{"compound": "interstitial H near the interface of Si3N4 on GaN(1-100)", "system": "3.4 Å into the amorphous Si3N4 from interface 2, bonded to 1 N at charge +1, bonded to 1 Si at charge -1", "method": "HSE06", "remark": "one site in one model; the H stays a proton, with its electrons on the stack's own atoms; this method missed its lab check", "Fermi contact coupling of 29Si at the atom carrying the most spin, charge state 0 [MHz]": -700.2}
{"compound": "near-interface V_Ge in a SiO2/Si0.5Ge0.5(001) stack (Si0.5Ge0.5 strained to the Si lattice)", "system": "distance into Si0.5Ge0.5 from interface 1: 3.7 Å, first coordination shell of 1 Ge and 3 Si", "method": "HSE06", "remark": "one site in one model; this method missed its lab check", "Fermi contact coupling of 29Si at the atom carrying the most spin, charge state -1 [MHz]": -352.1}
{"compound": "V_O with 2 added H near the a-Al2O3/a-SiO2 interface", "system": "at a depth of 1.7 Å in amorphous SiO2 from interface 1", "method": "HSE06", "remark": "one site in one model; this method missed its lab check", "Fermi contact coupling of 29Si at the atom carrying the most spin, charge state +1 [MHz]": -933.3}
{"compound": "O vacancy close to the SiO2/Al0.25Ga0.75N interface for the two polar orientations of Al0.25Ga0.75N", "system": "amorphous SiO2 on Al0.25Ga0.75N(000-1) (N face), interface no. 2, 1.4 Å from the interface into the SiO2, site with 2 Si nearest neighbours", "method": "HSE06", "remark": "one site in one model; this method missed its lab check", "Fermi contact coupling of 29Si at the atom carrying the most spin, charge state +1 [MHz]": -636.3}